* Si(001)-2x1:H, reaction Si2H6(g) + H* → Si2H5* + H2(g) (exchange with a surface group; the molecule's Si atom gives one of its own H atoms to the leaving group, and takes the surface's) at a surface Si atom, periodic surface cell, 2.36 nm²: transition-state theory on RPBE//r2SCAN+rVV10 (remark: not checked against measurements) decadic logarithm of the rate per available site in 1/s, from the gas phase over the barrier, at 1 Torr and 400 °C -13.8, decadic logarithm of the rate per available site in 1/s, from the gas phase over the barrier, at 1 Torr and 600 °C -9.7, decadic logarithm of the rate per available site in 1/s, from the gas phase over the barrier, at 1 Torr and 800 °C -7.1, decadic logarithm of the rate per available site in 1/s, from the gas phase over the barrier, at 1 Torr and 1000 °C -5.3
* α-cristobalite SiO2(101) with 4.9 Si-CH3 per nm², etch step (*O)3Si(CH3) + H2O(g) → (*O)2Si(CH3)(OH) + *OH (H2O breaking the Si-O back bond), 1.63 nm² cell: transition-state theory on HSE06-D3(BJ)//r2SCAN+rVV10 (remark: r2SCAN+rVV10 missed its lab check on barriers; a lower path may exist) log base 10 of the number of barrier crossings per second per open site from the gas at 25 °C and 1 Torr -24.3, log base 10 of the number of barrier crossings per second per open site from the gas at 250 °C and 1 Torr -13.2, log base 10 of the number of barrier crossings per second per open site from the gas at 600 °C and 1 Torr -7.1, decadic logarithm of the barrier-crossing rate constant in s⁻¹ from the adsorbed state at 25 °C -18.8, decadic logarithm of the barrier-crossing rate constant in s⁻¹ from the adsorbed state at 250 °C -5.8, decadic logarithm of the barrier-crossing rate constant in s⁻¹ from the adsorbed state at 600 °C 1.1